{"compound": "single Co adatom on Cu(100) with 0.25 ML In substituted into the top layer", "method": "transition-state theory on r2SCAN+rVV10", "remark": "not checked against measurements; the adatom is metastable, as it's lower once it enters or rearranges the surface; the added element's arrangement is assumed; the prefactor is assumed, and may be tenfold off", "per-path rate constant for adatom exchange with a surface atom at 25 °C [s⁻¹]": 9.4e+06, "per-path rate constant for adatom exchange with a surface atom at 100 °C [s⁻¹]": 1.3e+08, "per-path rate constant for adatom exchange with a surface atom at 250 °C [s⁻¹]": 2.7e+09, "per-path rate constant for adatom exchange with a surface atom at 400 °C [s⁻¹]": 1.4e+10}